DFT results

Task: estimate the HSE06 hybrid DFT result for Rb2CuBr7 (space group I4/mmm).
Answer: computed direct band gap 1.323 eV

Q: What does DD-r2SCANH give for cubic strontium titanium trioxide (+1.2% isotropic strain within the (111) plane)?
A: The computed direct band gap is 4.005 eV.
In the lab, unstrained SrTiO3 (cubic perovskite, Pm-3m) shows a smallest direct gap of 3.75 eV (Γ-Γ).